crystal  space group  method  average volume per atom [Å³ per atom]
orthorhombic Ti2HfIn  No. 65  r2SCAN+D3(BJ)  19.1